Formula & Space group & Case & Functional & Remark & Result \\
\hline
TiMnCo6 & P4/mmm, no. 123 & under biaxial strain of +1.5% in the (001) plane & PBEsol+DMFT & - & largest lasting moment of a d shell in the paramagnet 1.431 μB; largest instantaneous moment of a d shell 2.473 μB; mass enhancement of the quasiparticles 1.951 \\
MnIr2Sn4 & R-3m, no. 166 & - & PBEsol+DMFT & not the ground state & largest lasting moment of a d shell in the paramagnet 3.176 μB; largest instantaneous moment of a d shell 3.375 μB \\
LiCa2RuO6 & I4/m, no. 87 & - & PBEsol+DMFT & - & largest lasting moment of a d shell in the paramagnet 0.515 μB; largest instantaneous moment of a d shell 1.750 μB; mass enhancement of the quasiparticles 1.347 \\
Ti2Ag2CoCuAl2 & P-4m2, no. 115 & - & PBEsol+DMFT & - & largest lasting moment of a d shell in the paramagnet 0.473 μB; largest instantaneous moment of a d shell 1.655 μB; mass enhancement of the quasiparticles 1.447 \\